With r2SCAN+U+rVV10, we obtain for CrRb<sub>2</sub>GeCl<sub>6</sub> in I4/mmm (remark: the magnetic order is undecided) a largest atom-resolved magnetic moment of 3.45 μB, a magnetization of 0.00 T and an energy gain of the FM state over the most stable alternative spin configuration of 0.0 meV per magnetic atom. Calculations on Mn<sub>4</sub>F<sub>15</sub> in C2 with PBE+U (remark: the magnetic order is undecided) yield a largest atom-resolved magnetic moment of 3.07 μB, a magnetization of 0.55 T and an energy gain of the FM state over the most stable alternative spin configuration of 0.0 meV per magnetic atom. Calculations on Zn<sub>2</sub>Mn in P6/mmm with DFT-PBE yield a largest atom-resolved magnetic moment of 3.31 μB, a magnetization of 0.00 T, a magnitude of the spin polarisation P at the Fermi energy of 0.0 % and an energy gain of the FM state over the most stable alternative spin configuration of -44 meV per magnetic atom. With r2SCAN+U, we obtain for TiNaSi<sub>2</sub>O<sub>6</sub> in P-1 a largest atom-resolved magnetic moment of 0.69 μB, a magnetization of 0.00 T and an energy gain of the FM state over the most stable alternative spin configuration of -6 meV per magnetic atom. Calculations on TcCoO<sub>3</sub> in R3c with r2SCAN+U yield a largest atom-resolved magnetic moment of 2.54 μB, a magnetization of 0.00 T and an energy gain of the FM state over the most stable alternative spin configuration of -143 meV per magnetic atom. Calculations on TcO<sub>5</sub>S in C2/c with DFT (r2SCAN) yield a largest atom-resolved magnetic moment of 1.59 μB and a magnetization of 0.40 T. With r2SCAN+U, we obtain for TlNiF6 in P-1 (remark: the magnetic order is undecided) a largest atom-resolved magnetic moment of 0.94 μB, a magnetization of 0.11 T and an energy gain of the FM state over the most stable alternative spin configuration of 0.0 meV per magnetic atom. Calculations on monoclinic TlBaAcCuO5 in P21 with DFT (r2SCAN) yield a largest atom-resolved magnetic moment of 0.50 μB, a magnetization of 0.00 T and an energy gain of the FM state over the most stable alternative spin configuration of -76 meV per magnetic atom.